## GeOS (I2_12_12_1, No. 24), (013) surface plane
r²SCAN results
surface energy per unit area: 0.64 J m⁻²

## Ta3Os (Pm-3n, No. 223), (221) surface plane
r²SCAN results
surface energy per unit area: 3.25 J m⁻²

## Cu2HgSiTe4 (Pmn2_1, No. 31), (010) surface plane
r²SCAN results
surface energy per unit area: 0.18 J m⁻²

## Rh3Sn2Si (P-62m), (11-20) surface
r²SCAN results
surface energy per unit area: 1.50 J m⁻²

## Ho6WN6F6 (R-3, No. 148), (01-12) surface plane
r²SCAN results
remark: perhaps lowered by a distortion
surface energy per unit area: 1.01 J m⁻²

## AgZn2AlSe4 (I-42m, No. 121), (102) surface plane
r²SCAN results
surface energy per unit area: 0.43 J m⁻²

## Mg3B4O (R-3m, No. 166), (01-15) surface plane
r²SCAN results
surface energy per unit area: 1.69 J m⁻²

## KAuH3 (Cmmm, No. 65), (021) surface plane
r2SCAN+rVV10 results
surface energy per unit area: 0.26 J m⁻²

## Hf2BAs (P6_3/mmc, No. 194), (10-10) surface plane
r²SCAN results
surface energy per unit area: 1.73 J m⁻²

## LiMoOBr2F3 (P-1), (100) surface
r2SCAN+rVV10 results
surface energy per unit area: 0.17 J m⁻²

## W2GeSi3 (P4mm, No. 99), (101) surface plane
r²SCAN results
surface energy per unit area: 2.05 J m⁻²

## Tl3BSe3 (P6_3/m, No. 176), (13-40) surface plane
r²SCAN results
surface energy per unit area: 0.03 J m⁻²